CoTeSe₂ (space group #11) (evaluated at temperature T = 300 K) was studied in r2SCAN+rVV10, where its median speed of the phonons responsible for heat conduction along the easiest heat-flow direction equals 1.6 km s⁻¹ and its median lifetime of the phonons responsible for heat conduction along the easiest heat-flow direction equals 2.6 ps. Within r²SCAN, CaTe3O8 (space group C2/c) (at 300 K) is found to have a median heat-carrier speed in the least thermally conductive direction of 1.6 km s⁻¹ and a median relaxation time τ of the heat carriers in the most thermally resistive direction of 12 ps. Within r2SCAN+rVV10, TaTe₄ (space group #130) (evaluated at temperature T = 600 K) is found to have a median heat-carrier speed in the least thermally conductive direction of 1.3 km s⁻¹ and a median relaxation time τ of the heat carriers in the most thermally resistive direction of 15 ps. Within r2SCAN+rVV10, beta-PbO (space group Pbcm) (at 300 K) is found to have a median heat-carrier speed in the least thermally conductive direction of 1.0 km s⁻¹ and a median relaxation time τ of the heat carriers in the most thermally resistive direction of 58 ps. Ga₂NiCl₈ (space group #15) (evaluated at temperature T = 300 K) was studied in r2SCAN+U+rVV10, where its median heat-carrier speed in the least thermally conductive direction equals 0.98 km s⁻¹ and its median relaxation time τ of the heat carriers in the most thermally resistive direction equals 6.9 ps. Within r2SCAN+U+rVV10, MoO2 (space group R3m) (at 600 K) is found to have a median heat-carrier speed in the least thermally conductive direction of 1.8 km s⁻¹ and a median relaxation time τ of the heat carriers in the most thermally resistive direction of 17 ps. ZrCu₂Sr₂S₅ (space group #12) (evaluated at temperature T = 300 K) was studied in r²SCAN, where its median speed of the phonons responsible for heat conduction along the easiest heat-flow direction equals 1.9 km s⁻¹ and its median lifetime of the phonons responsible for heat conduction along the easiest heat-flow direction equals 3.9 ps. Within r2SCAN+U, CaNiPt3O8 (space group R-3m) (at 300 K) is found to have a median heat-carrier speed in the least thermally conductive direction of 1.4 km s⁻¹ and a median relaxation time τ of the heat carriers in the most thermally resistive direction of 44 ps. Sn₃TeSe₈ (space group #166) (evaluated at temperature T = 600 K) was studied in r2SCAN+rVV10, where its median heat-carrier speed in the least thermally conductive direction equals 1.1 km s⁻¹ and its median relaxation time τ of the heat carriers in the most thermally resistive direction equals 26 ps. Within r²SCAN, Rh₂CaO₄ (space group #62) (evaluated at temperature T = 300 K) is found to have a median speed of the phonons responsible for heat conduction along the easiest heat-flow direction of 2.9 km s⁻¹ and a median lifetime of the phonons responsible for heat conduction along the easiest heat-flow direction of 7.7 ps. AsO2 (space group P-1) (at 600 K) was studied in r2SCAN+rVV10, where its median speed of the phonons responsible for heat conduction along the easiest heat-flow direction equals 2.1 km s⁻¹ and its median lifetime of the phonons responsible for heat conduction along the easiest heat-flow direction equals 5.5 ps. Within r2SCAN+rVV10, GeS (space group #156) (evaluated at temperature T = 300 K) is found to have a median speed of the phonons responsible for heat conduction along the easiest heat-flow direction of 2.2 km s⁻¹ and a median lifetime of the phonons responsible for heat conduction along the easiest heat-flow direction of 10 ps. Within r²SCAN, La2Fe2O3S2 (space group I4/mmm) (at 300 K) is found to have a median speed of the phonons responsible for heat conduction along the easiest heat-flow direction of 2.3 km s⁻¹ and a median lifetime of the phonons responsible for heat conduction along the easiest heat-flow direction of 2.5 ps. Within r2SCAN+rVV10, LaHBr₂ (space group #194) (evaluated at temperature T = 300 K) is found to have a median heat-carrier speed in the least thermally conductive direction of 1.2 km s⁻¹ and a median relaxation time τ of the heat carriers in the most thermally resistive direction of 41 ps. Within r²SCAN, CrCoS₃ (space group #11) (evaluated at temperature T = 600 K) is found to have a median speed of the phonons responsible for heat conduction along the easiest heat-flow direction of 2.5 km s⁻¹ and a median lifetime of the phonons responsible for heat conduction along the easiest heat-flow direction of 4.2 ps. YNb3S6 (space group P63/mcm) (at 300 K) was studied in r²SCAN, where its median heat-carrier speed in the least thermally conductive direction equals 2.2 km s⁻¹ and its median relaxation time τ of the heat carriers in the most thermally resistive direction equals 24 ps.